the [Ru(SO₄)(OH)(H₂O)₄]⁻ anion in water (octahedral, singlet, ligand bound by 1 sulfuryl O; ligand, in any protonation state: sulfate) was studied in ωB97M-V/SMD//B3LYP-D4 with 12 explicit outer waters, where its net IAO charge on the outer-sphere waters equals -0.21 e. aqueous-phase [Sr(C₃H₃O₄)(H₂O)₆]+ (dodecahedral, singlet, ligand bound by 2 carboxyl O, protonated at carboxyl O; ligand, in any protonation state: malonate) was studied in ωB97M-V/SMD//B3LYP-D4 with 12 explicit outer waters, where its net IAO charge on the outer-sphere waters equals 0.46 e. Within ωB97M-V/SMD//B3LYP-D4 with 12 explicit outer waters, aqueous [Pt(C3H4N2)(OH)4(H2O)] (octahedral, singlet, ligand bound by 1 ring N, protonated at ring N; ligand, in any protonation state: imidazole) is found to have a net IAO charge on the outer-sphere waters of -0.22 e. Within ωB97M-V/SMD//B3LYP-D4 with 12 explicit outer waters, aqueous [Rh(NH3)6]³⁺ (octahedral, singlet) is found to have a net IAO charge on the outer-sphere waters of 0.34 e. Within ωB97M-V/SMD//B3LYP-D4 with 12 explicit outer waters, aqueous [WO2(C6H4NO2)(OH)2]⁻ (octahedral, singlet, ligand bound by 1 carboxyl O and 1 ring N; ligand, in any protonation state: picolinate) is found to have a net IAO charge on the outer-sphere waters of -0.23 e. Within ωB97M-V/SMD//B3LYP-D4 with 12 explicit outer waters, the neutral complex [Pt(CH₂N₅)(OH)(H₂O)₂] in water (square planar, singlet, ligand bound by 1 ring N; ligand, in any protonation state: 5-aminotetrazolate) is found to have a net IAO charge on the outer-sphere waters of 0.05 e. Within ωB97M-V/SMD//B3LYP-D4 with 12 explicit outer waters, aqueous [Au(C2O4)2]⁻ (square planar, singlet, ligand bound by 4 carboxyl O; ligand, in any protonation state: oxalate) is found to have a net IAO charge on the outer-sphere waters of -0.17 e.